formula & symmetry & system & method & remark & result & experiment \\
\hline
Ag2CO3 & P21/m & (001) surface, 9.8 Å film & DFT (PBE) & - & EA 5.13 eV & - \\
rhombohedral Si$_{2}$CGe & R3m, rhombohedral & - & DFT (PBE) & - & lattice parameter a 3.424 angstrom; cell parameter along the c axis 18.12 angstrom; density ρ 3.814 g/cm^3; nearest-neighbor distance averaged over all atoms 2.047 angstrom; shortest interatomic distance 1.917 angstrom & - \\
FeB-type TiSi & Pnma, orthorhombic & (100)-oriented surface, 12.9 Å film & optB86b-vdW & - & DOS near E$_{F}$ (about ±0.2 eV) 0.544 states/eV per atom & - \\
hexagonal SiC & P6$_{3}$/mmc, hexagonal & (10-10)-oriented surface, 12.4 Å film & DFT (PBEsol) & - & nearest-neighbor distance averaged over all atoms 1.995 angstrom; separation of the film's two opposite outermost atomic planes 11.29 angstrom; shortest interatomic distance 1.953 angstrom & - \\
tetragonal Zr$_{2}$Ir & I4/mcm, tetragonal & (101)-oriented surface, 10.6 Å film & PET-OMAD-S (machine-learned potential) & - & surface energy γ 1.81 J m-2 & - \\
rock-salt CaTe & - & - & PET-MAD-S 1.6 (machine-learned potential) & - & K$_{0}$ 40 GPa & bulk modulus = 42 GPa (NaCl type, mean cation polyhedral modulus, equals crystal's by symmetry) \\
orthorhombic CrCS & Pmn2$_{1}$, orthorhombic & (100)-oriented surface, 4.3 Å film & DFT (LDA) & doubtful: the cell's symmetry or starting geometry may have kept it from a lower structure & valence band maximum below the vacuum level 4.49 eV & - \\
Hf$_{2}$Ta$_{2}$S$_{4}$Te$_{3}$Se & - & free-standing 2D crystal & DFT (PBE) & doubtful & workfunction 4.73 eV & - \\
rhombohedral Sn$_{2}$GeSi$_{5}$ & R3m, rhombohedral & neutral Si-site vacancy (next to 4 Sn), 32-atom cell, from the pure elements & DFT (r2SCAN) & doubtful: it includes the strain energy of another functional's geometry & E$_{form}$ 1.29 eV & - \\
MgZnO$_{2}$ & - & film, in (110) orientation,, about 8 Å thick ({100} on the underlying cubic axes), with Ge for the outermost Zn & DFT (LDA) & - & EA 2.27 eV & - \\
In2Au3Sb5 & R3m & - & DFT (PBEsol) & - & formation energy per atom 0.12 eV/atom & - \\
monoclinic In$_{5}$Ga$_{3}$Te$_{8}$ & C2, monoclinic & - & DFT (PBEsol) & - & average volume per atom 29.5 A^3/atom & - \\